Simulation summary

| Formula | Symmetry | Case | Functional | Remark | Result |
|---|---|---|---|---|---|
| ordered Hf0.5Zr0.5O2 | Pc | defect pair of Ga at the Hf position and La at the Zr position, polar orthorhombic phase, Hf and Zr in alternate (001) planes, charge -1, spin 1/2, about C1 symmetry, nucleus: O with 1 Ga at 1.93 Å, 1 Zr at 2.10 Å, 1 O at 2.13 Å and 1 La at 2.43 Å, 2.13 Å from the atom with the most spin | DD-PBE0 on HSE06 geometries | this charge is never the stable one | a_iso(¹⁷O) -54.8 MHz; electron–nuclear dipolar coupling constant T for ¹⁷O (A∥ = A_iso + 2T) -71.2 MHz; Voronoi spin population of the atom 0.440 electrons |
| hydrogen abstraction from CH3OH* by hfac* yielding CH3O* and Hhfac* on the (211) face of iridium | - | Hhfac: hexafluoroacetylacetone (enol), hfac: hexafluoroacetylacetonate | rev-vdW-DF2 | - | breaking O-H bond distance at the TS 1.18 angstrom; length of the forming O-H bond in the transition state 1.29 angstrom; rigid-slab imaginary frequency at the first-order saddle point, given as a positive number 756 cm-1; net charge on the adsorbate at the saddle point (Bader partitioning) -1.12 e; ΔZPE‡ (forward) -0.12 eV |
| wurtzite aluminum nitride | - | defect pair of O at the N position and S at the N position, charge 0, C1 symmetry, local vibrational mode: the only one, in a phonon gap | DFT-r2SCAN | its lab check passed, but had no case like this | isotopic shift in harmonic frequency when the defect's ¹⁶O is replaced by ¹⁸O -10.9 cm-1 |
| Mg-doped antipolar o-Hf0.5Zr0.5O2 (Pbca), Mg on 3.12% of cation sites, 1.56% compensating and 1.56% uncompensated V_O as fractions of O sites | - | stress-free, one quasi-random Zr16Hf15MgO62 cell | HSE06 on r2SCAN+rVV10 geometries | not checked against measurements | calculated Eg (counting any defect levels) 2.4 eV |
| α-cristobalite SiO2(101) surface with 4.9 single silanols/nm² | - | etch step (*O)3Si(NH2) + H2O(g) → (*O)2Si(NH2)(OH) + *OH (H2O breaking the Si-O back bond), 1.63 nm² cell | RPBE//r2SCAN+rVV10 | not checked against measurements | pre-reaction adsorption energy (negative = favorable) -0.43 eV |
| monolayer Ga2SeTe2 in the α-In2Se3 structure with atomic sequence Te–Ga–Se–Ga–Te from bottom to top | - | in a form that is polar, but stacked as AbBaC, on its own relaxed lattice | DFT (LDA) | not checked against measurements; the gap closes away from the polar form, so it's sensitive to the k-mesh | energy relative to the polar form 25.88 meV per 5-atom cell |
| amorphous Al2O3 between TaN(001) electrodes with 4.8 more O per nm² | - | interstitial O (2.0 Å into the amorphous Al2O3 from the electrode's outer plane; nearest its centre are O at 0.0 Å, Ta at 1.8 Å and Al at 1.9 Å) in a stack | PBEsol on r2SCAN geometries | atoms' shifts narrowly missed their lab check; one small model of the interface; the stack has a lower, rebuilt form; includes a wider rearrangement of the stack; atoms move off their sites | initial-state N 1s XPS shift produced by the defect at a single atomic site 3.1 Å from its center 0.13 eV; initial-state Al 2p XPS shift produced by the defect at a single atomic site 3.5 Å from its center -0.46 eV; initial-state Ta 4f XPS shift produced by the defect at a single atomic site 3.5 Å from its center 0.07 eV |
| H-capped Ge(111) (every first-layer Ge bearing a single H) | - | ordered monolayer of the alkyne C10H18 (Ge-H* + R-C≡CH → Ge-CH=CHR*, R = octyl) | BEEF-vdW on rev-vdW-DF2 geometries | not checked against measurements; a small difference, which magnifies errors | ΔE_rxn per additional molecule for a coverage change from 3.61 to 4.81 nm⁻² (exothermic if negative) -2.3 eV |